Relaxed structures from a DFT study of Ga on Si's site near the interface of Si3N4 on the polar faces of Al0.25Ga0.75N

They can include metastable forms and reference structures, such as a clean host or a free molecule. Learned potentials proposed many of the starting structures, and made any amorphous part.

A periodic cell (Al20Ga56H21N146Si49, charge -1), relaxed in r2SCAN:
292
Lattice="11.4786 0 0 -0.4415 11.4701 0 -0.3003 -0.2072 23.7841" pbc="T T T"
H 7.26 10.283 0.05
N 10.239 1.156 0.538
N 0.073 6.568 0.531
N 9.203 4.352 0.703
N 7.044 1.933 0.8
N 3.911 2.64 0.815
N 0.797 3.457 0.846
N 6.103 4.968 0.762
N 10.592 9.638 0.828
N 4.343 11.071 0.815
N 3.133 5.755 0.943
N 8.327 7.324 0.931
N 5.269 8.003 0.933
N 2.153 8.86 0.857
N 1.67 0.377 0.98
N 7.492 10.382 1.03
Ga 8.796 2.45 1.263
Ga 10.164 7.808 1.316
Al 9.275 10.924 1.321
Al 0.435 1.633 1.388
Ga 5.738 3.136 1.41
Ga 2.626 4.036 1.427
Ga 10.994 4.821 1.39
Ga 7.862 5.532 1.432
Al 4.79 6.23 1.446
Ga 1.818 7.007 1.352
Al 0.866 10.144 1.422
Ga 6.574 0.242 1.457
Ga 3.389 0.856 1.469
Ga 3.926 9.299 1.504
Ga 7.017 8.59 1.554
N 9.247 10.908 3.246
N 0.38 1.727 3.297
N 8.813 2.488 3.273
N 10.99 4.816 3.308
N 10.126 7.815 3.289
N 0.877 10.049 3.336
N 6.55 0.186 3.398
N 3.511 0.932 3.407
N 5.687 3.295 3.364
N 2.603 4.024 3.389
N 7.843 5.519 3.364
N 4.845 6.304 3.371
N 1.757 7.085 3.362
N 3.917 9.3 3.43
N 6.967 8.589 3.466
Ga 1.701 0.416 3.931
Ga 7.023 1.993 3.947
Ga 9.224 4.266 3.949
Al 3.059 5.803 3.91
Ga 10.564 9.619 3.934
Ga 10.116 1.214 3.954
Ga 3.924 2.734 3.994
Ga 0.829 3.496 3.965
Al 6.108 5.036 3.973
Ga -0.012 6.585 3.982
Ga 8.355 7.317 3.969
Al 5.234 8.057 4.015
Al 2.154 8.83 3.993
Ga 7.478 10.409 3.979
Ga 4.364 11.121 4.045
N 3.004 5.837 5.841
N 1.701 0.45 5.902
N 10.105 1.219 5.906
N 6.998 1.953 5.914
N 3.904 2.745 5.934
N 0.781 3.539 5.921
N 9.263 4.295 5.901
N 6.115 5.038 5.858
N -0.024 6.552 5.936
N 8.348 7.353 5.909
N 5.198 8.124 5.894
N 2.171 8.845 5.895
N 10.544 9.643 5.887
N 7.433 10.45 5.931
N 4.378 11.124 5.994
Al 6.556 0.209 6.537
Ga 8.772 2.498 6.52
Ga 5.678 3.256 6.534
Ga 2.574 4.048 6.518
Al 10.989 4.801 6.523
Ga 7.884 5.555 6.493
Ga 4.779 6.316 6.511
Al 1.723 7.092 6.486
Ga 10.122 7.867 6.537
Ga 6.987 8.636 6.502
Al 3.896 9.361 6.522
Ga 3.459 0.959 6.566
Ga 0.392 1.732 6.563
Ga 0.837 10.136 6.557
Ga 9.222 10.908 6.552
N 6.535 0.229 8.438
N 10.985 4.809 8.418
N 7.825 5.57 8.425
N 1.712 7.115 8.374
N 6.945 8.638 8.444
N 3.91 9.343 8.409
N 3.415 1.014 8.525
N 0.412 1.709 8.533
N 8.756 2.518 8.461
N 5.627 3.299 8.486
N 2.6 4.021 8.475
N 4.822 6.333 8.469
N 10.103 7.924 8.479
N 0.84 10.201 8.529
N 9.214 10.924 8.502
Ga 9.192 4.333 9.036
Al 6.106 5.051 9.037
Ga -0.045 6.621 9.044
Ga 8.312 7.374 9.022
Al 5.217 8.116 9.019
Ga 10.081 1.247 9.119
Ga 6.976 2.015 9.094
Al 3.89 2.775 9.089
Ga 0.826 3.532 9.127
Ga 3.005 5.835 9.07
Ga 2.145 8.87 9.126
Ga 7.428 10.421 9.085
Ga 4.304 11.147 9.063
Al 1.711 0.463 9.177
Ga 10.557 9.704 9.212
N 6.12 5.041 10.922
N 8.328 7.413 10.928
N 5.197 8.143 10.898
N 3.881 2.805 10.979
N 9.17 4.356 10.956
N 2.936 5.881 11.004
N -0.035 6.679 10.968
N 7.424 10.443 11.039
N 4.248 11.081 10.997
N 1.672 0.474 11.101
N 10.046 1.323 11.06
N 7.02 2.018 11.063
N 0.782 3.521 11.117
N 2.16 8.834 11.091
N 10.546 9.782 11.232
Ga 10.942 4.903 11.542
Ga 4.763 6.326 11.485
Ga 6.456 0.194 11.579
Al 8.769 2.62 11.582
Ga 5.646 3.28 11.61
Ga 7.836 5.666 11.607
Ga 10.072 7.933 11.639
Ga 6.972 8.634 11.567
Al 3.904 9.305 11.616
Ga 3.462 1.006 11.69
Al 0.333 1.731 11.654
Ga 2.564 4.095 11.733
Al 1.654 7.102 11.708
Ga 9.113 11.054 11.781
Ga 0.935 10.137 11.921
H 0.205 1.533 13.225
H 3.718 1.202 13.251
N 6.08 0.053 13.402
N 8.93 3.002 13.38
N 4.968 6.205 13.354
N 10.748 5.262 13.458
N 8.029 5.835 13.531
N 9.944 7.875 13.536
N 6.951 8.359 13.452
N 4.009 8.756 13.549
N 2.841 4.392 13.59
N 1.365 7.186 13.581
N 5.505 3.247 13.693
N 8.989 0.03 13.818
H 6.464 3.537 13.925
H -0.075 4.583 13.884
Si 9.11 4.625 13.948
N 1.544 9.838 13.873
Si 5.433 7.696 14.01
H 4.201 9.685 13.958
Si 4.431 4.804 14.114
Si -0.251 6.896 14.145
Si 8.342 7.492 14.069
H 0.387 2.679 14.268
Si 5.58 1.439 14.355
Si 2.376 8.345 14.406
H 9.287 11.013 14.385
Si 8.812 1.766 14.548
Si 6.915 11.235 14.511
N 0.483 3.428 14.966
N 7.217 1.471 15.089
Si 2.08 4.004 15.072
Si 0.832 10.597 15.162
N 1.455 0.819 15.357
N 4.562 0.639 15.605
N 3.281 2.866 15.629
N 9.166 4.359 15.611
N 10.604 10.666 15.579
N 5.626 7.724 15.676
N 10.048 1.858 15.763
N 4.521 5.073 15.809
N 8.403 7.964 15.802
N -0.445 6.841 15.884
N 6.508 10.291 15.863
Si 2.953 1.291 16.026
Si 10.568 3.47 16.021
N 2.844 7.967 16.096
Si -0.157 0.826 16.162
H 9.025 5.151 16.224
N 1.836 5.289 16.239
Si 6.909 8.65 16.339
H 6.593 2.575 16.567
Si 4.476 3.587 16.641
Si 5.054 11.051 16.644
Si 9.785 7.67 16.803
N 1.198 9.974 16.777
Si 3.332 5.596 16.994
Si 0.412 5.773 17.019
Si 4.595 8.044 16.986
N 5.909 2.96 17.233
Si -0.436 10.232 17.218
N 4.086 9.761 17.267
Si 2.463 9.125 17.431
N 11.049 4.179 17.471
H 6.907 5.899 17.601
N 2.627 1.366 17.698
N -0.128 0.378 17.878
N 6.297 0.479 17.915
N 9.454 6.452 17.95
N 10.256 8.949 17.884
N 3.508 4.081 17.986
N 4.046 6.731 18.04
N 6.275 8.483 17.957
H 2.056 0.632 18.097
N 0.616 6.753 18.445
Si 5.939 1.956 18.617
Si 7.993 5.951 18.586
Si 2.823 2.713 18.706
Si 10.112 3.832 18.937
Ga 6.069 10.517 19.016
N 9.724 2.175 19.134
N 8.465 4.447 19.232
Si 10.605 6.489 19.272
N 2.168 8.787 19.256
Si 10.431 0.614 19.375
H 8.779 2.16 19.513
N 4.267 2.058 19.602
Si 6.459 8.011 19.632
Si 10.134 9.327 19.645
Si 4.25 6.168 19.712
N 9.193 10.681 19.672
Si 1.623 7.211 19.805
N 1.618 2.955 19.92
N -0.43 4.917 19.921
N 5.428 4.849 20.034
N 4.437 10.661 19.98
N 6.606 2.595 20.085
N 2.568 5.779 20.139
N 7.504 6.727 20.072
N 9.919 7.728 20.226
N 6.954 9.496 20.212
Si 7.171 4.234 20.31
N 2.324 0.237 20.352
N 4.886 7.697 20.362
Si 4.014 0.519 20.495
Si 1.232 4.583 20.484
Si 5.041 3.266 20.588
Si 1.787 9.963 20.551
N 0.087 9.771 20.656
Si 1.296 1.49 20.959
Si 4.524 9.266 21.03
N 11.162 0.914 21.123
H -0.272 10.607 21.131
Si 8.722 7.263 21.341
N 0.739 7.257 21.422
H 0.25 8.161 21.429
Si 7.35 9.909 21.786
N 3.007 9.615 21.891
N 8.453 0.12 22.142
N 7.368 4.323 22.064
N 4.239 0.848 22.204
N 4.567 3.505 22.209
N 0.837 4.722 22.196
N 9.598 5.907 22.205
N 8.203 8.526 22.325
Si 9.9 1.153 22.41
N 10.136 2.953 22.421
H 5.392 6.05 22.394
N 5.548 9.9 22.37
N 1.785 2.197 22.454
Si -0.12 6.138 22.483
H 7.714 0.603 22.67
Si 8.999 4.322 22.711
Si 5.771 4.687 22.795
Si 3.512 2.272 22.88
Si 0.43 3.245 22.899
Si 4.097 10.744 22.863
H 1.964 8.687 23.618
H 10.249 9.409 23.587
H 7.976 7.372 23.702
H 5.019 7.891 23.699

A periodic cell (Al20Ga56H21N146Si49, charge -1), relaxed in r2SCAN:
292
Lattice="11.4786 0 0 -0.4415 11.4701 0 -0.3003 -0.2072 23.7841" pbc="T T T"
H 7.26 10.347 0.021
N 10.21 1.21 0.498
N 0.053 6.634 0.543
N 9.185 4.41 0.687
N 7.005 1.987 0.797
N 3.851 2.725 0.845
N 0.763 3.526 0.846
N 6.1 5.033 0.765
N 2.135 8.906 0.836
N 10.571 9.688 0.817
N 4.314 11.092 0.789
N 8.312 7.377 0.916
N 5.252 8.05 0.905
N 1.646 0.426 0.957
N 3.111 5.812 0.954
N 7.476 10.432 1.006
Ga 8.759 2.501 1.242
Ga 10.148 7.862 1.319
Al 9.256 10.976 1.307
Ga 6.545 0.284 1.425
Ga 3.373 0.902 1.434
Al 0.413 1.687 1.361
Ga 5.703 3.199 1.397
Ga 10.962 4.878 1.395
Ga 7.846 5.578 1.436
Al 4.776 6.276 1.442
Ga 1.798 7.056 1.366
Al 0.847 10.194 1.405
Ga 2.589 4.101 1.454
Ga 6.997 8.643 1.53
Ga 3.911 9.34 1.488
N 9.234 10.942 3.231
N 0.365 1.761 3.277
N 8.798 2.52 3.257
N 10.972 4.85 3.311
N 10.11 7.847 3.286
N 0.867 10.08 3.319
N 6.534 0.212 3.375
N 3.498 0.961 3.385
N 5.67 3.328 3.359
N 2.583 4.061 3.405
N 7.832 5.553 3.364
N 4.833 6.335 3.368
N 1.742 7.118 3.368
N 6.954 8.619 3.444
N 3.903 9.325 3.417
Ga 1.691 0.449 3.913
Ga 10.103 1.245 3.94
Ga 7.005 2.019 3.928
Ga 9.208 4.292 3.946
Al 3.049 5.835 3.915
Ga 10.552 9.653 3.922
Ga 3.91 2.76 3.984
Ga 0.811 3.524 3.963
Al 6.095 5.063 3.969
Ga -0.027 6.614 3.984
Ga 8.338 7.348 3.967
Al 5.223 8.084 4.006
Al 2.143 8.861 3.989
Ga 7.462 10.439 3.963
Ga 4.35 11.149 4.029
N 3.002 5.848 5.844
N 1.696 0.463 5.888
N 10.1 1.23 5.893
N 6.991 1.961 5.901
N 3.899 2.754 5.927
N 0.778 3.548 5.919
N 9.256 4.304 5.898
N 6.11 5.047 5.855
N -0.028 6.562 5.937
N 8.339 7.364 5.906
N 5.195 8.134 5.887
N 2.167 8.856 5.892
N 10.539 9.655 5.876
N 7.426 10.459 5.917
N 4.372 11.133 5.982
Al 6.551 0.217 6.527
Ga 8.764 2.502 6.511
Ga 5.673 3.262 6.53
Ga 2.572 4.055 6.518
Al 10.985 4.806 6.519
Ga 7.877 5.561 6.492
Ga 4.777 6.324 6.511
Al 1.724 7.099 6.485
Ga 10.117 7.877 6.527
Ga 6.98 8.647 6.498
Al 3.895 9.369 6.518
Ga 0.834 10.148 6.545
Ga 9.214 10.918 6.54
Ga 3.456 0.967 6.559
Ga 0.387 1.741 6.555
N 6.537 0.218 8.431
N 10.991 4.793 8.413
N 7.827 5.555 8.426
N 1.725 7.1 8.374
N 6.945 8.628 8.442
N 3.92 9.332 8.406
N 3.421 1.003 8.521
N 0.416 1.702 8.525
N 8.757 2.504 8.453
N 5.631 3.285 8.486
N 2.61 4.008 8.478
N 4.828 6.317 8.469
N 10.107 7.913 8.468
N 0.845 10.193 8.516
N 9.212 10.915 8.49
Ga 9.199 4.314 9.028
Al 6.108 5.033 9.045
Ga -0.039 6.605 9.025
Ga 8.315 7.361 9.01
Al 5.221 8.093 9.023
Ga 10.086 1.236 9.11
Ga 6.98 1.999 9.094
Al 3.898 2.759 9.1
Ga 0.839 3.519 9.13
Ga 3.018 5.817 9.084
Ga 2.152 8.86 9.111
Ga 7.428 10.411 9.083
Ga 4.309 11.136 9.063
Al 1.716 0.454 9.165
Ga 10.559 9.695 9.191
N 9.191 4.313 10.949
N 6.127 4.999 10.935
N -0.02 6.642 10.944
N 8.341 7.38 10.915
N 5.205 8.09 10.905
N 3.898 2.767 10.996
N 2.957 5.843 11.026
N 7.428 10.412 11.041
N 4.26 11.051 10.999
N 1.679 0.452 11.084
N 10.063 1.294 11.052
N 7.035 1.982 11.064
N 0.811 3.495 11.126
N 2.173 8.809 11.076
N 10.554 9.755 11.206
Ga 10.962 4.869 11.531
Ga 4.778 6.272 11.54
Ga 6.461 0.166 11.597
Al 8.784 2.58 11.582
Ga 5.664 3.23 11.636
Ga 7.856 5.621 11.584
Ga 10.094 7.9 11.601
Ga 6.979 8.595 11.556
Al 3.922 9.27 11.605
Ga 3.466 0.968 11.708
Al 0.348 1.704 11.651
Al 1.664 7.073 11.678
Ga 2.596 4.058 11.777
Ga 9.125 11.024 11.767
Ga 0.939 10.118 11.878
H 0.228 1.501 13.226
H 3.667 1.112 13.276
N 6.088 0.001 13.424
N 8.948 2.945 13.385
N 4.993 6.109 13.427
N 6.969 8.275 13.433
N 10.786 5.207 13.453
N 8.068 5.769 13.494
N 1.382 7.157 13.544
N 9.982 7.82 13.488
N 4.042 8.698 13.54
N 2.926 4.288 13.644
N 5.559 3.145 13.725
N 9.024 -0.014 13.801
N 1.556 9.834 13.82
H 6.527 3.406 13.947
H -0.028 4.538 13.878
Si 9.142 4.567 13.939
H 4.253 9.627 13.943
Si 8.386 7.419 14.008
Si 5.471 7.618 14.023
Si -0.224 6.849 14.122
Si 4.527 4.669 14.201
H 0.427 2.648 14.297
Si 2.373 8.346 14.322
H 9.322 10.964 14.358
Si 5.615 1.343 14.457
Si 6.954 11.166 14.494
Si 8.841 1.715 14.563
N 0.53 3.395 14.996
N 7.264 1.382 15.126
Si 2.148 3.913 15.113
Si 0.883 10.604 15.123
N 1.514 0.807 15.378
N 10.658 10.651 15.549
N 9.194 4.324 15.605
N 4.641 0.488 15.744
N 3.337 2.76 15.698
N 5.658 7.641 15.718
N 8.455 7.855 15.706
N 10.088 1.835 15.773
N 6.583 10.157 15.794
N 4.666 4.867 15.924
N -0.4 6.805 15.871
Si 10.603 3.458 16.036
N 2.799 8.044 16.003
Si 3.016 1.193 16.13
Si -0.105 0.811 16.152
H 9.026 5.113 16.216
N 1.922 5.27 16.229
Si 7.004 8.546 16.307
Si 4.372 7.94 16.747
Si 4.505 3.382 16.822
Si 9.788 7.6 16.764
N 1.273 10.016 16.757
Si 5.259 10.893 16.777
H 6.411 2.144 16.945
Si 3.409 5.423 17.047
Si 0.481 5.761 17.006
Si -0.377 10.203 17.172
N 4.228 9.591 17.365
N 11.071 4.205 17.474
Si 2.507 9.168 17.457
N 5.674 2.458 17.578
H 6.822 5.943 17.698
N 2.606 1.355 17.786
N 10.29 8.925 17.821
N 6.756 0.231 17.928
N -0.134 0.328 17.872
N 9.407 6.432 17.948
N 3.456 4.028 18.044
N 4.04 6.714 17.951
N 7.023 8.582 17.985
H 2.07 0.608 18.201
N 0.612 6.755 18.441
Ga 7.443 10.408 18.642
H 8.746 2.116 18.656
Si 7.933 5.994 18.656
Si 2.679 2.736 18.792
Si 10.076 3.878 18.929
Si 5.883 1.303 18.984
N 9.685 2.196 19.04
N 8.383 4.427 19.214
Si 10.576 6.513 19.231
N 2.12 8.848 19.201
Si 10.419 0.673 19.335
N 9.114 10.672 19.515
Si 6.502 8.111 19.569
Si 10.164 9.304 19.557
Si 4.28 6.287 19.678
N 5.008 -0.066 19.84
N 1.323 3.021 19.846
Si 1.616 7.266 19.798
N 10.956 4.979 19.937
N 3.844 2.3 19.959
N 5.432 4.909 20.02
N 2.568 5.852 20.131
N 7.51 6.845 20.123
N 6.414 2.485 20.223
N 9.927 7.763 20.192
N 4.889 7.897 20.151
N 6.629 9.698 20.215
Si 7.126 4.049 20.294
N 2.178 0.319 20.38
Si 1.148 4.655 20.474
N 0.042 9.856 20.537
Si 1.77 10.058 20.468
Si 4.914 3.376 20.606
Si 3.809 0.746 20.661
Si 4.845 9.731 20.684
Si 1.171 1.594 20.938
H -0.326 10.673 21.038
N 11.048 0.941 21.056
Si 8.706 7.366 21.327
N 0.732 7.358 21.433
H 0.213 8.238 21.403
N 3.178 9.872 21.562
Si 7.299 10.07 21.759
N 8.405 0.269 22.041
N 7.361 4.316 22.042
N 0.794 4.826 22.193
N 9.565 6.017 22.225
N 8.241 8.726 22.216
N 4.096 0.953 22.344
N 4.523 3.654 22.268
N 5.571 10.161 22.312
H 7.603 0.797 22.407
Si 9.835 1.252 22.381
N 1.703 2.306 22.42
N 10.124 3.035 22.396
H 5.49 6.15 22.396
Si -0.149 6.237 22.496
Si 8.972 4.402 22.689
Si 5.781 4.758 22.789
Si 4.083 10.835 22.817
Si 3.448 2.422 22.906
Si 0.388 3.35 22.903
H 1.913 8.68 23.598
H 10.204 9.451 23.577
H 7.96 7.351 23.688
H 4.982 7.908 23.668

A periodic cell (Al20Ga56H21N146Si49, net moment 1 μB), relaxed in r2SCAN:
292
Lattice="11.4786 0 0 -0.4415 11.4701 0 -0.3003 -0.2072 23.7841" pbc="T T T"
H 7.305 10.267 0.036
N 10.244 1.146 0.529
N 0.08 6.56 0.534
N 9.208 4.344 0.7
N 7.049 1.927 0.786
N 3.913 2.633 0.809
N 0.8 3.449 0.849
N 6.108 4.961 0.758
N 10.598 9.63 0.829
N 4.359 11.062 0.806
N 3.139 5.749 0.931
N 8.333 7.318 0.926
N 5.276 7.996 0.927
N 2.159 8.853 0.86
N 1.677 0.368 0.966
N 7.503 10.374 1.02
Ga 8.792 2.448 1.274
Ga 10.171 7.802 1.325
Al 9.284 10.913 1.331
Al 0.445 1.624 1.391
Ga 5.743 3.128 1.412
Ga 2.633 4.034 1.433
Ga 10.998 4.815 1.399
Ga 7.865 5.526 1.435
Al 4.793 6.224 1.448
Ga 1.828 7.001 1.36
Al 0.873 10.138 1.425
Ga 6.589 0.235 1.456
Ga 3.394 0.847 1.469
Ga 3.932 9.29 1.504
Ga 7.022 8.585 1.554
N 9.253 10.906 3.247
N 0.385 1.721 3.294
N 8.817 2.485 3.272
N 10.994 4.812 3.31
N 10.13 7.811 3.29
N 0.882 10.047 3.335
N 6.557 0.182 3.392
N 3.516 0.928 3.402
N 5.692 3.29 3.36
N 2.607 4.021 3.388
N 7.847 5.516 3.362
N 4.847 6.3 3.369
N 1.762 7.081 3.362
N 3.922 9.298 3.428
N 6.972 8.586 3.462
Ga 1.707 0.412 3.937
Al 3.063 5.8 3.918
Ga 10.57 9.616 3.938
Ga 10.122 1.211 3.958
Ga 7.026 1.989 3.951
Ga 3.929 2.73 3.995
Ga 0.833 3.491 3.968
Ga 9.228 4.263 3.953
Al 6.111 5.033 3.973
Ga -0.007 6.581 3.986
Ga 8.358 7.314 3.972
Al 5.238 8.053 4.016
Al 2.159 8.827 3.994
Ga 7.483 10.405 3.982
Ga 4.371 11.118 4.045
N 3.006 5.838 5.844
N 1.704 0.451 5.904
N 10.108 1.22 5.907
N 7.002 1.953 5.913
N 3.907 2.746 5.933
N 0.784 3.538 5.922
N 9.265 4.295 5.902
N 6.118 5.038 5.857
N -0.021 6.552 5.937
N 8.351 7.353 5.909
N 5.202 8.124 5.893
N 2.174 8.845 5.895
N 10.548 9.643 5.888
N 7.436 10.449 5.93
N 4.382 11.124 5.992
Al 6.56 0.209 6.537
Ga 8.775 2.498 6.522
Ga 5.681 3.257 6.534
Ga 2.576 4.049 6.519
Al 10.992 4.802 6.525
Ga 7.886 5.556 6.495
Ga 4.782 6.317 6.513
Al 1.726 7.093 6.489
Ga 10.124 7.867 6.538
Ga 6.989 8.636 6.502
Al 3.899 9.361 6.522
Ga 3.462 0.96 6.566
Ga 0.395 1.733 6.566
Ga 0.841 10.137 6.56
Ga 9.225 10.909 6.553
N 6.537 0.232 8.437
N 10.985 4.813 8.421
N 7.827 5.574 8.426
N 1.713 7.119 8.376
N 6.946 8.64 8.443
N 3.911 9.346 8.409
N 3.417 1.019 8.526
N 0.414 1.713 8.537
N 8.757 2.522 8.463
N 5.629 3.303 8.486
N 2.6 4.025 8.475
N 4.823 6.337 8.47
N 10.104 7.927 8.48
N 0.843 10.207 8.533
N 9.217 10.928 8.502
Ga 9.193 4.337 9.037
Al 6.108 5.056 9.035
Ga -0.044 6.625 9.046
Ga 8.313 7.378 9.022
Al 5.219 8.12 9.018
Ga 10.082 1.252 9.119
Ga 6.977 2.019 9.092
Al 3.891 2.781 9.085
Ga 0.826 3.537 9.127
Ga 3.006 5.839 9.069
Ga 2.146 8.874 9.126
Ga 7.43 10.423 9.079
Ga 4.305 11.15 9.055
Al 1.713 0.468 9.179
Ga 10.559 9.708 9.209
N 6.12 5.049 10.92
N 8.328 7.421 10.93
N 5.197 8.15 10.9
N 3.881 2.815 10.978
N 9.17 4.363 10.96
N 2.934 5.888 11.004
N -0.037 6.687 10.973
N 7.426 10.446 11.033
N 4.246 11.087 10.991
N 1.678 0.486 11.113
N 10.048 1.331 11.062
N 7.019 2.023 11.063
N 0.78 3.53 11.12
N 2.158 8.841 11.096
N 10.547 9.79 11.233
Ga 10.94 4.912 11.543
Ga 4.761 6.331 11.479
Ga 6.458 0.196 11.565
Al 8.767 2.627 11.58
Ga 5.648 3.291 11.604
Ga 7.834 5.674 11.603
Ga 10.07 7.941 11.639
Ga 6.971 8.641 11.565
Al 3.903 9.312 11.611
Ga 3.475 1.017 11.671
Al 0.332 1.742 11.656
Ga 2.56 4.103 11.729
Al 1.652 7.109 11.709
Ga 9.112 11.061 11.768
Ga 0.932 10.145 11.915
H 3.81 1.242 13.244
H 0.204 1.547 13.23
N 6.063 0.031 13.383
N 8.922 3.012 13.382
N 4.96 6.209 13.352
N 10.741 5.277 13.466
N 8.024 5.847 13.531
N 9.939 7.891 13.542
N 6.946 8.37 13.456
N 2.831 4.397 13.591
N 1.36 7.194 13.587
N 4.002 8.761 13.55
N 5.492 3.257 13.685
N 8.972 0.04 13.813
H 6.45 3.535 13.932
H -0.08 4.597 13.886
Si 9.101 4.635 13.945
N 1.535 9.845 13.887
Si 5.427 7.7 14.001
H 4.2 9.692 13.951
Si 4.424 4.807 14.107
Si -0.258 6.911 14.147
Si 8.338 7.501 14.066
Si 5.528 1.428 14.305
H 0.372 2.689 14.258
Si 2.374 8.354 14.402
H 9.262 11.016 14.372
Si 8.782 1.772 14.54
Si 6.895 11.24 14.493
N 0.472 3.427 14.97
N 7.18 1.473 15.063
Si 2.069 4.009 15.068
Si 0.813 10.588 15.175
N 1.425 0.812 15.369
N 4.529 0.627 15.581
N 3.259 2.862 15.63
N 9.155 4.37 15.611
N 10.582 10.657 15.599
N 5.617 7.722 15.671
N 10.02 1.862 15.767
N 4.513 5.066 15.808
N 8.395 7.976 15.811
N 6.49 10.296 15.849
N -0.448 6.869 15.899
Si 2.933 1.286 16.019
Si 10.552 3.476 16.014
Si -0.186 0.828 16.147
N 2.838 7.988 16.098
H 9.013 5.163 16.221
N 1.832 5.294 16.245
Si 6.893 8.659 16.325
H 6.574 2.547 16.54
Si 4.472 3.574 16.627
Si 5.036 11.061 16.613
Si 9.767 7.675 16.814
N 1.174 9.971 16.807
Si 3.332 5.575 17.003
Si 0.409 5.783 17.017
Si 4.573 8.037 16.967
N 5.906 2.948 17.218
Si -0.455 10.238 17.229
N 4.085 9.766 17.282
Si 2.458 9.127 17.438
N 11.037 4.183 17.468
H 6.904 5.914 17.606
N 2.622 1.354 17.696
N -0.18 0.377 17.887
N 6.267 0.466 17.904
N 6.263 8.491 17.95
N 10.194 8.994 17.933
N 3.51 4.067 17.984
N 9.455 6.46 17.964
N 4.04 6.729 18.037
H 2.12 0.587 18.121
N 0.612 6.758 18.454
Si 5.935 1.947 18.601
Si 7.987 5.96 18.593
Si 2.822 2.703 18.699
Si 10.102 3.841 18.927
Ga 5.936 10.445 18.948
N 9.685 2.184 19.127
N 8.463 4.457 19.236
Si 10.614 6.458 19.278
N 2.165 8.778 19.271
Si 10.467 0.688 19.379
H 8.756 2.174 19.546
N 4.264 2.051 19.597
Si 6.498 8.048 19.624
Si 4.272 6.173 19.706
Si 10.229 9.254 19.691
Si 1.631 7.196 19.818
N 1.617 2.941 19.916
N -0.423 4.896 19.922
N 9.303 10.683 19.863
N 5.443 4.848 20.026
N 4.381 10.627 19.981
N 6.604 2.583 20.072
N 2.585 5.771 20.138
N 7.523 6.759 20.07
N 7.051 9.575 20.118
Si 7.175 4.212 20.311
N 9.957 7.693 20.254
N 2.32 0.227 20.351
N 4.919 7.718 20.354
Si 4.011 0.521 20.493
Si 1.242 4.571 20.491
Si 5.039 3.265 20.578
Si 1.816 9.954 20.565
N 0.113 9.758 20.701
Si 1.304 1.485 20.954
Si 4.482 9.246 21.042
N 11.145 0.901 21.093
H -0.247 10.587 21.181
N 0.769 7.239 21.444
Si 8.726 7.259 21.351
H 0.292 8.145 21.474
Si 7.342 9.938 21.747
N 2.996 9.601 21.919
N 8.434 0.147 22.127
N 7.372 4.312 22.059
N 4.239 0.842 22.196
N 4.563 3.5 22.198
N 0.842 4.71 22.196
N 9.601 5.903 22.21
N 8.205 8.559 22.281
N 5.557 9.902 22.318
Si 9.876 1.159 22.439
N 10.144 2.943 22.414
H 5.399 6.04 22.385
N 1.775 2.18 22.45
Si -0.109 6.127 22.5
H 7.691 0.624 22.657
Si 9 4.317 22.715
Si 5.772 4.679 22.795
Si 3.512 2.267 22.878
Si 0.434 3.239 22.91
Si 4.111 10.746 22.863
H 1.969 8.678 23.622
H 10.254 9.402 23.588
H 7.977 7.343 23.701
H 5.023 7.873 23.693
